DFT results

LaIrAl (Pbcm, No. 57); r²SCAN; formation energy per atom: -0.9 eV per atom
TiVH4 (P4/mmm); r²SCAN; formation energy per atom: -0.4 eV per atom
LaAg<sub>2</sub>ZnF<sub>8</sub> (P-1, No. 2); r²SCAN; formation energy per atom: -2.6 eV per atom
ScCo4Sn (F-43m); r²SCAN; formation energy per atom: -0.2 eV per atom